Simulation summary

* GaRaSiH (P3m1): r2SCAN+SOC r2SCAN band gap with spin-orbit coupling 0.82 eV
* CsSbO$_2$ (C2/c): r2SCAN+SOC r2SCAN band gap with spin-orbit coupling 2.76 eV
* C10H8O2 (P21): r2SCAN+SOC r2SCAN band gap with spin-orbit coupling 3.00 eV
* Sr3WO6 (R-3): r2SCAN+SOC r2SCAN band gap with spin-orbit coupling 3.63 eV